DFT results

hafnium oxide (HfO2) in #14, baddeleyite, a < b < c, β = 100°, compressive load ∥ [001], other σ_ij = 0 / DFT (r2SCAN) / d(Hf–O) of the most stretched bond at compressive strain ε_c = 0% 2.043 Å / d(Hf–O) of the most stretched bond at compressive strain ε_c = 0.8% 2.047 Å / d(Hf–O) of the most stretched bond at compressive strain ε_c = 2% 2.055 Å / d(Hf–O) of the most stretched bond at compressive strain ε_c = 4% 2.067 Å / d(Hf–O) of the most stretched bond at compressive strain ε_c = 6% 2.079 Å / d(Hf–O) of the most stretched bond at compressive strain ε_c = 8% 2.090 Å